DFT results

Compound & System & Theory & Mean Bader charge of Ti [e] & Mean Bader charge of Hf [e] & Mean Bader charge of O [e] \\
\hline
polar o-HfO$_2$ with 12.5% of the cations replaced by Ti & ε$_{xx}$ = ε$_{yy}$ = +2% referred to the polar phase's (111) plane, this phase's own lowest-energy orientation, one SQS realization, Hf$_{28}$Ti$_4$O$_{64}$ & r2SCAN+rVV10 & 2.36 & 2.73 & -1.34 \\